Calculated properties

r²SCAN run on Ir(111)/bcc Ta(110) CSL heterointerface containing Ru, 1 solute per 0.77 nm², 6:5 surface unit cell match, twist angle 19.5°, Ta strain 0.8% and -1.3% (remark: not checked against measurements; an idealized interface, with no sites tried inside the Ta; the conductor would break within itself first) finished: E_seg^FS (solute on the Ta fracture surface vs. substitutional in bulk Ir, negative if bound) = -0.09 eV
r²SCAN run on Si at the coincidence interface of Ir(111) with TiN(001), one solute atom per 1.02 nm², matched at 16:11 surface cells, rotated by 4.3°, TiN strained by 3.6% and 0.3% (remark: not checked against measurements; an idealized interface, with no sites tried inside the TiN) finished: E_seg,FS (solute, bulk Ir substitutional site to Ir fracture surface, negative if bound) = -0.94 eV